Simulation summary

## Y₁₂Ni₆Sn (#204), platinum substitutional on nickel (Pt_{Ni}), 1 in 12
HSE results
N(E) within ~0.4 eV of EF: 0.643 states/eV per atom